B2 TaRu [Pm-3m] by optB88-vdW (remark: without LO-TO splitting) -> top zone-centre optical mode 128 1/cm
GaAl2B3N6 [P3m1, trigonal] by GW (G₀W₀@PBE) -> computed band gap Eg 4.93 eV
MgZnO2 [P3m1, trigonal] by AM05 -> V/N 12.0 Å³/atom
alpha-NaAlO2, ε_[1-100] = -0.5%, uniaxial by DFT-PBE -> strain-induced change in total energy 0.251 meV atom⁻¹, σ_uniaxial (tensile > 0) -1.428 GPa
Ag2NiSn [Fm-3m, cubic], at 3 gigapascals by r2SCAN+rVV10 -> DOS within ~0.2 eV of EF 0.455 states/eV per atom, average band velocity magnitude at EF 7.232 10⁵ m/s
VNbO4 [Cmmm], at 8 GPa by DFT-PBE -> net magnetic moment μ 0.29 μB per atom
MgSe2O5 [C2/c, monoclinic] by DFT (LDA) -> electron effective mass m* 1.67 m_0
MnNiF4 [Cmmm, orthorhombic] by LAK (remark: not the ground state; doubtful: it includes the strain energy of another functional's geometry) -> formation energy per atom -2.84 eV per atom
M'-YTaO4 [P2/c], +1.6% biaxial strain in the (001) plane, other dimensions held by MACE-MPA-0 (machine-learned potential) -> strain-induced change in total energy 5.223 meV atom⁻¹, avg. in-plane stress (+ = tension) 3.920 GPa
Fe2Pt3Pd3 [P4mm, tetragonal] by EAM (force field) -> bulk modulus 231 GPa
Sr4RhTaO8 [C2/m, monoclinic] by DFT-r2SCAN (remark: doubtful) -> harmonic mean of the directional hole effective masses 1.979 m_0
B5AsSb4 [R3m, rhombohedral] by DFT-PBEsol -> harmonic mean of the directional hole effective masses 0.214 m_0
HfPtSe4 [P-3m1, trigonal], fixed TiPtSe4 cell by DFT-PBE -> computed band gap Eg 0.00 eV
AgAu2 [Cmcm] by DFT (LDA) (remark: doubtful: it includes the strain energy of another functional's geometry) -> formation energy per atom 0.00 eV per atom
Sr3HfTi2O9 [P4/mmm], -2.4% uniaxial strain along [001] by SevenNet-0 (machine-learned potential) -> strain-induced change in total energy 6.862 meV atom⁻¹, σ_uniaxial (tensile > 0) -7.322 GPa
Sr2Pb2ZrSnTi2O12 [I4mm, tetragonal], (110) biaxial strain, ε = -1% by DFT-PBEsol (remark: doubtful) -> electron effective mass m* 0.71 m_0
HfSi2CGe2 [Imm2, orthorhombic] by DFT-PBEsol -> ρ 5.927 g/cm³, mean nearest-neighbour (NN) spacing 2.177 Å, lattice parameter a 3.136 Å, cell length b 3.884 Å, unit-cell parameter c 18.03 Å, average distance from the Hf site to its 2 nearest neighbors 2.158 Å
NaLiTa2O6 [R32, rhombohedral], ε_[1-100] = +4.5%, uniaxial by DFT-r2SCAN -> harmonic mean of the directional hole effective masses 3.261 m_0, strain-induced change in total energy 16.12 meV atom⁻¹, σ_uniaxial (tensile > 0) 9.925 GPa
TiVSi [R3m, rhombohedral], at 3 gigapascals by rev-vdW-DF2 -> DOS within ~0.4 eV of EF 0.935 states/eV per atom
In3NSb2 [P3m1] by DFT-PBEsol -> DOS within ~0.2 eV of EF 0.276 states/eV per atom
SnSiGe2 [I-42d], +2% uniaxial strain along [001] by PET-MAD-S 1.6 (machine-learned potential) -> strain-induced change in total energy 2.093 meV atom⁻¹, σ_uniaxial (tensile > 0) 1.380 GPa
Co3Pd [Imm2, orthorhombic], (010) biaxial strain, ε = -3.6% by DFT-PBEsol -> net magnetic moment μ 1.35 μB per atom
LiBaLaTeO6 [F-43m, cubic] by DFT-r2SCAN -> lattice parameter a 8.000 Å, ρ 6.574 g/cm³, mean nearest-neighbour (NN) spacing 2.117 Å, shortest Ba nearest-neighbour distance 2.830 Å, maximum first-shell Ba–neighbour separation r_max 2.830 Å
ZrVN2 [R-3m, rhombohedral] by DFT (LDA) -> DOS within ~0.2 eV of EF 0.472 states/eV per atom, average band velocity magnitude at EF 4.590 10⁵ m/s
Sc4YInN6 [C2/m, monoclinic] by DFT (LDA) -> computed smallest valence-to-conduction band gap at the same k-point 1.403 eV
Mn4Sn2CN [P-3m1] by DFT-PBEsol -> DOS within ~0.2 eV of EF 0.801 states/eV per atom, DOS spin polarization near EF -54.15 %, largest atomic spin magnetic moment 1.767 μ_B
InAl5P6 [Cm, monoclinic], ε_[010] = -3%, uniaxial by DFT-PBE -> V/N 21.3 Å³/atom
WMoS2Se2, 2D sheet, under an in-plane biaxial strain of +0.75% by PET-OMat-S (machine-learned potential) -> softest optical mode frequency at q = 0 (negative if unstable) 111.4 1/cm
NiAl3 [C2/m, monoclinic] by DFT-PBEsol -> V/N 13.9 Å³/atom
CdZnSSe [P3m1] by PET-OMAD-S (machine-learned potential) (remark: without LO-TO splitting) -> top zone-centre optical mode 318 1/cm
V3W6Co3C2 [Imm2, orthorhombic] by DFT-PBE -> V/N 12.7 Å³/atom
Ag4CuAl5 [P-6m2, hexagonal], ε_[0001] = -0.75%, uniaxial by EAM (force field) (remark: doubtful: it relaxed to a cell whose proportions differ from the given one's by over 8%) -> strain-induced change in total energy 0.334 meV atom⁻¹, σ_uniaxial (tensile > 0) -0.885 GPa